Within rev-vdW-DF2, Fe substituting for Pt (site 1 of 4) in CoPt4Ni3Si8 (Pm) (1 in 8) is found to have a density of states within about 0.4 eV of the Fermi level of 0.283 states/eV per atom. Ti2CoCu (Fm-3m) was studied in hybrid DFT (HSE06), where its density of states within about 0.4 eV of the Fermi level equals 0.639 states/eV per atom. Sr2MgAg3Al4 (P-4m2, No. 115) was studied in v2-sregTM, where its density of states within about 0.4 eV of the Fermi level equals 0.527 states/eV per atom. a (100)-oriented Au2Zn2In surface (I4/mmm, No. 139) (9.2 Å thick film) was studied in DFT (PBEsol), where its surface energy equals 0.94 J/m2.